{"formula": "Cu (copper)", "sg": "Fm-3m, #225", "case": "Al-Al pair (Al on Cu's site), 108-site supercell", "xc": "PBEsol on rescaled r2SCAN geometries", "remark": "the same calculation in r2SCAN missed its lab check on indium's pairs in Cu and Ag; may not be converged with the k-mesh", "E_bind for the most energetically favourable geometry found (positive if bound) [eV]": 0.009}
{"formula": "Sc adatom on freestanding h-BN monolayer with one missing hexagonal ring (six atoms)", "xc": "rev-vdW-DF2 on r2SCAN+rVV10 geometries", "remark": "the same calculation in r2SCAN+rVV10 missed its lab check", "depth of the deepest binding site below the free-atom energy (positive if bound) [eV]": 7.13, "energy at the global minimum site vs. adatom on the pristine sheet [eV]": -6.60}
{"formula": "Al", "sg": "Fm-3m", "case": "N-N pair (interstitial N), 108-site supercell, 2.84 Å apart, sharing 1 host neighbour, each N beside 4 Al", "xc": "r²SCAN", "remark": "not checked against measurements; the interaction reaches far, so further shells and periodic images may matter", "E_b (positive if bound) [eV]": 0.367}
{"formula": "Se/1H-WS2 (one Se atom, free-standing monolayer, one top-side V_S)", "xc": "RPBE-D3(0) on r2SCAN+rVV10 geometries", "remark": "barely checked against measurements", "energy released on binding the free atom at its most stable site [eV]": 4.98}